According to transition-state theory on r2SCAN+rVV10 (no better than guessing on published processes), the initial uptake of (1-ethyl-1,4-cyclohexadiene)(ethylbenzene)ruthenium after the inhibitor acetic acid (100 Pa; a layer with a one-molecule gap in each cell wherever it stays, which leaves SiOCH with none) on clean Ru(0001) vs. SiOCH modelled as methylated a-SiO₂ with 2.8 Si-CH₃/nm² and 1.4 OH/nm² (partial pressure of the precursor: 10 Pa) (remark: this method missed its lab check on sticking probabilities; first steps on ideal surfaces, not a film's selectivity; one patch of a glass that a learned potential made; the limits are for a further step that takes 1 s or no time; the slab may have a lower form; this approach missed its lab check on selectivity; uptake on Ru(0001) is rough; uptake on SiOCH may be too low) has a lower limit of log_10[R_uptake(Ru(0001))/R_uptake(SiOCH)] at 150 °C of -15.6, a lower limit of log_10[R_uptake(Ru(0001))/R_uptake(SiOCH)] at 250 °C of -12.1, a lower limit of log_10[R_uptake(Ru(0001))/R_uptake(SiOCH)] at 350 °C of -9.8, a maximum log10 ratio of uptake rates, Ru(0001) over SiOCH, at 150 °C (upper bound) of -13.6, a maximum log10 ratio of uptake rates, Ru(0001) over SiOCH, at 250 °C (upper bound) of -8.0 and a maximum log10 ratio of uptake rates, Ru(0001) over SiOCH, at 350 °C (upper bound) of -5.0.